Simulation summary

When C12F8N4S2 (No. 12) (at 3 GPa) is calculated with r2SCAN+D3(BJ), the unit cell dimension a is 9.832 Å, the lattice parameter b is 5.769 Å, the cell parameter along the c axis is 10.16 Å, the theoretical density is 2.401 g/cm3, the mean nearest-neighbour (NN) spacing is 1.355 Å and the minimum distance from F to its nearest neighbors is 1.298 Å.
When InNi3Sn2 (No. 63) is calculated with vdW-DF2, the density of electronic states g(E) within roughly 0.4 eV on either side of the Fermi level is 0.509 states/eV per atom.
When C4H12F4O2Se2Sn2 (No. 2) is calculated with rVV10, the V/N is 11.9 Å3/atom.
When BiGaO3 (No. 167) is calculated with SevenNet-l3i5 (machine-learned potential), the E_f is -1.45 eV per atom.
We ran r²SCAN on CaINSr (No. 186) and found that its shear sound speed (polycrystalline) is 2.634 km/s and its Debye temperature (elastic) is 297.8 K.
When Cd2Mg2SSe3 (No. 156) is calculated with r²SCAN, the E_f is -1.13 eV per atom.
We ran AK13 on Ga2Os (No. 70) and found that its theoretical lowest direct band-gap energy E_dir is 1.027 eV.
When AlIn3P2Sb2 (No. 38) (+1% uniaxial strain along [100]) is calculated with PBE0, the theoretical lowest direct band-gap energy E_dir is 1.258 eV.
We ran HSE06+D3 on IrO10Si4 (No. 130) and found that its theoretical density is 3.643 g/cm3, its mean nearest-neighbour (NN) spacing is 1.628 Å, its unit cell dimension a is 7.397 Å, its cell parameter along the c axis is 15.48 Å and its average Ir-site bond length (4 nearest neighbors) is 1.879 Å.
When Ba4Fe (Pm-3m) is calculated with HSE06, the density of electronic states g(E) within roughly 0.2 eV on either side of the Fermi level is 0.585 states/eV per atom, the spin polarisation in the vicinity of the Fermi level is -11.28 %, the C11 is 6.93 GPa, the C12 is 19.37 GPa, the C44 is 9.48 GPa and the maximum local spin moment is 3.088 μ_B.
When Cr4InTe8 (No. 216) (spins tetrahedral) is calculated with HSE06, the maximum local spin moment is 3.176 μ_B.
When GaZr3 (No. 221) is calculated with revTPSS, the theoretical band-gap energy is 0.00 eV.